Calculated properties

We ran r2SCAN+U on CoGa2F9 (space group C2/m) and found that its maximum local spin magnetic moment μ<sub>spin</sub> within a sphere is 3.16 Bohr magnetons.
We ran r2SCAN meta-GGA on elpasolite Cs<sub>2</sub>NaLuF<sub>6</sub> and found that its DOS effective mass m<sub>d</sub>* of the conduction band is 0.45 m₀, its conduction band effective density of states N<sub>c</sub> at 300 K is 7.7e+18 per cm³, its splitting between the lowest and second-lowest conduction bands is 1.02 eV, its hole density-of-states effective mass is 49 m₀, its valence-band effective DOS at 300 K is 8.5e+21 per cm³ and its splitting of the top two valence bands is 0.00 eV.
When CuAu<sub>8</sub>Zn<sub>2</sub> (space group C2/m) is calculated with r2SCAN meta-GGA, the calculated bandgap is 0.00 eV.
When Li<sub>2</sub>Ba<sub>2</sub>NpS<sub>5</sub> (space group C2/m) is calculated with r2SCAN meta-GGA, the m<sub>e</sub>*[010] is 3.9 m₀ and the m<sub>e</sub>* (18° from c*) is 18 m₀.
When BaSn<sub>2</sub>O<sub>3</sub> (space group C2/c) is calculated with r2SCAN meta-GGA, the C11 is 77.0 GPa, the C12 is 27.4 GPa, the C13 is 20.1 GPa, the C22 is 72.7 GPa, the C23 is 40.0 GPa and the C33 is 75.6 GPa.
We ran r2SCAN+U on Ce<sub>2</sub>TiO<sub>5</sub> (space group Pnma) and found that its mean atomic volume is 15.1 Å3/atom.
When Ba<sub>2</sub>Au<sub>3</sub>Zn<sub>2</sub> (space group Cmcm) is calculated with r2SCAN meta-GGA, the mass density is 9.22 g/cm^3.
When Na<sub>2</sub>CaPuCl<sub>8</sub> (space group P2/m) is calculated with r2SCAN+U, the on-site magnetic moment m_Pu is 3.86 Bohr magnetons.
When CaNi<sub>2</sub>RhGa<sub>4</sub> (space group R-3m) is calculated with r2SCAN meta-GGA, the electronic density of states at the Fermi level N(E<sub>F</sub>) is 0.43 per eV per atom.
We ran r2SCAN+rVV10 on NiPt<sub>2</sub>Te<sub>6</sub> (space group C2/m) and found that its mean atomic volume is 26.0 Å3/atom.
We ran HSE06 hybrid DFT on monoclinic Ca2 F8 Ru1 (space group C2/m) and found that its calculated direct gap E<sub>g</sub>^dir is 2.92 eV.
We ran r2SCAN meta-GGA on NbNiRhZn (space group F-43m) and found that its 4d orbital population per Nb atom (occupied states) is 4.4, its Nb 4d-band center vs. VBM (occupied states) is -3.01 eV, its 3d orbital population per Ni atom (occupied states) is 8.8, its Ni 3d-band center vs. VBM (occupied states) is -2.46 eV, its 4d orbital population per Rh atom (occupied states) is 8.4 and its Rh 4d-band center vs. VBM (occupied states) is -3.22 eV.
When GdZnTl (space group P63/mmc) is calculated with r2SCAN meta-GGA, the formation enthalpy is -0.39 eV atom⁻¹.
When H (space group P63/mmc) is calculated with r2SCAN+rVV10, the average partial charge on hydrogen by Bader partitioning is 0.00 e.
We ran r2SCAN+U on SrV3O7 (space group Pnma) and found that its C11 is 24.6 GPa, its C12 is 41.7 GPa, its C13 is 5.5 GPa, its C22 is 217 GPa, its C23 is 35.1 GPa and its C33 is 158 GPa.
We ran r2SCAN meta-GGA on C15 TiFe<sub>2</sub> (space group Fd-3m) and found that its average partial charge on titanium by Bader partitioning is 1.28 e and its average partial charge on iron by Bader partitioning is -0.64 e.
We ran r2SCAN meta-GGA on KAgC<sub>2</sub> (space group P4/mmm) and found that its hole eff. mass (ab plane) is 1.6 m₀ and its effective mass of holes in the c direction is 0.97 m₀.
We ran r2SCAN meta-GGA on TaNbO<sub>2</sub>N<sub>2</sub> (space group C2/m) and found that its DOS effective mass m<sub>d</sub>* of the conduction band is 2.7 m₀, its conduction band effective density of states N<sub>c</sub> at 300 K is 1.1e+20 per cm³, its splitting between the lowest and second-lowest conduction bands is 0.39 eV, its effective mass of holes is 2.3 m₀, its hole density-of-states effective mass is 5.9 m₀ and its valence-band effective DOS at 300 K is 3.6e+20 per cm³.
We ran r2SCAN+rVV10 on UHBr<sub>2</sub> (space group R3m) and found that its effective mass of electrons in the (001) plane is 1.5 m₀ and its electron effective mass along [001] is 16 m₀.
We ran r2SCAN meta-GGA on Hf4InSnC2 (space group P-6m2) and found that its reflectivity at 450 nm is 47 %, its reflectivity at 550 nm is 47 %, its reflectivity at 633 nm is 51 % and its reflectivity at 650 nm is 52 %.
When Co<sub>3</sub>Pt (space group Pmmm) is calculated with r2SCAN meta-GGA, the shortest Co–Co distance is 2.36 Å and the first-neighbor distance r(Co–Pt) is 2.63 Å.
We ran r2SCAN meta-GGA on TiWB3 (space group Cmcm) and found that its N(E<sub>F</sub>) with SOC is 0.26 per eV per atom and its cohesive energy per atom with spin-orbit coupling (SOC) is 6.97 eV atom⁻¹.
When monoclinic Ag1 F5 Si1 (space group C2/c) is calculated with r2SCAN meta-GGA, the hole effective mass at 6° from the c axis is 14 m₀, the hole mass along the b-axis is 22 m₀ and the hole effective mass at 6° from the a* axis is 33 m₀.
When NbCoP (space group Pnma) is calculated with r2SCAN meta-GGA, the average partial charge on niobium by Bader partitioning is 1.24 e, the average partial charge on cobalt by Bader partitioning is -0.09 e and the average partial charge on phosphorus by Bader partitioning is -1.15 e.